{"formula": "2H-MoS₂", "sg": "#194", "case": "neutral S on the Mo site (S_Mo), biaxially strained by +1% in the (0001) plane, supercell of 24 atoms, sulfur-rich", "xc": "PBE+D3(BJ)", "formation energy [eV]": 2.71}
{"formula": "MoWSe₂Te₂", "sg": "#187", "case": "neutral Se on the W site (Se_W), 24 atoms per supercell, pure elements as reference", "xc": "PET-MAD-S 1.6 (machine-learned potential)", "remark": "doubtful: it includes the strain energy of another functional's geometry", "formation energy [eV]": 3.67}
{"formula": "B₁₂AsP", "sg": "#160", "case": "neutral As on the P site (As_P), 56 atoms per supercell, pure elements as reference", "xc": "r²SCAN+D3(BJ)", "remark": "doubtful: it includes the strain energy of another functional's geometry", "formation energy [eV]": 0.79}
{"formula": "NiCoV₂Si₂", "sg": "#160", "case": "neutral Si vacancy (Vac_Si) (next to 3 Co and 1 Ni), 24 atoms per supercell, pure elements as reference", "xc": "DFT (PBEsol)", "formation energy [eV]": 3.27}
{"formula": "Ga₃InAs₂Sb₂", "sg": "#6", "case": "neutral Ga interstitial (Gaᵢ), 32 atoms per supercell, pure elements as reference", "xc": "MACE-MPA-0 (machine-learned potential)", "formation energy [eV]": 1.18}
{"formula": "InAlN2", "sg": "I-42d", "case": "neutral Al vacancy, 32-atom cell, from the pure elements", "xc": "DFT-LDA", "remark": "doubtful: it includes the strain energy of another functional's geometry", "formation energy [eV]": 9.73}
{"formula": "rock-salt PbSe", "sg": "Fm-3m", "case": "neutral Se vacancy, 32-atom cell, Se-rich", "xc": "MACE-MPA-0 (machine-learned potential)", "formation energy [eV]": 2.00}
{"formula": "Al₃PAsSb", "sg": "#156", "case": "neutral As vacancy (V_As), 24 atoms per supercell, pure elements as reference", "xc": "PBEsol+D3", "remark": "doubtful: it includes the strain energy of another functional's geometry", "formation energy [eV]": 3.91}
{"formula": "PtZrSi", "sg": "#62", "case": "neutral Pt vacancy (V_Pt), 24 atoms per supercell, pure elements as reference", "xc": "PET-MAD-S 1.6 (machine-learned potential)", "formation energy [eV]": 2.98}
{"formula": "MoWTe₄", "sg": "#187", "case": "neutral Te vacancy (V_Te) (next to 3 W), 24 atoms per supercell, pure elements as reference", "xc": "PET-MAD-S 1.6 (machine-learned potential)", "remark": "doubtful: it includes the strain energy of another functional's geometry", "formation energy [eV]": 2.69}
{"formula": "TeSe", "sg": "#3", "case": "neutral Cu in an interstitial position (Cuᵢ), in the selenium-rich limit, using a cell of 24 atoms", "xc": "DFT-LDA", "remark": "doubtful: it includes the strain energy of another functional's geometry", "formation energy [eV]": 0.40}
{"formula": "Zn₃SeTe₂", "sg": "#36", "case": "neutral Te on the Se site (Te_Se), 24 atoms per supercell, pure elements as reference", "xc": "PBE+D3(BJ)", "remark": "doubtful: it includes the strain energy of another functional's geometry", "formation energy [eV]": 0.45}
{"formula": "BiAu₂InSb₂", "sg": "#160", "case": "neutral Sb vacancy (V_Sb) (10-fold site), 24 atoms per supercell, pure elements as reference", "xc": "DFT (PBE)", "formation energy [eV]": 0.29}
{"formula": "Cs₂FCl", "sg": "#166", "case": "neutral F vacancy (V_F), biaxial ε_∥ = -1.2%, (0001) plane in the ordered lattice's basis, cell size 28 atoms, μ_i at pure-element values", "xc": "DFT (PBEsol)", "formation energy [eV]": 5.84}
{"formula": "SnAg₆Sb", "sg": "#25", "case": "neutral Ag vacancy (V_Ag) (site 1 of 4), 32 atoms per supercell, pure elements as reference", "xc": "DFT (PBE)", "formation energy [eV]": 0.23}
{"formula": "SnGe₇", "sg": "#156", "case": "neutral Ge vacancy (V_Ge) (site 3 of 7), in the tin-rich limit, using a cell of 32 atoms", "xc": "DFT (PBEsol)", "formation energy [eV]": 2.26}